Calculated properties

r²SCAN molecular dynamics predicts that the recoil ejection of W from the surface of initially clean W(110) with 4.7 F atoms added per nm² (W kicked along the outward surface normal, bonded to the surface by 10 W-W and 1 W-F bonds, 1.59 Å beneath the topmost atom, 0.85 nm² supercell, T = 0 K) (remark: not checked against measurements; the free atom's calculated spin isn't the real one's) has an outward kinetic energy left to the W once it has escaped (estimated after a recoil of 11.67 eV) of 0.69 eV and an outward kinetic energy left to the W once it has escaped (estimated after a recoil of 13.56 eV) of 2.67 eV.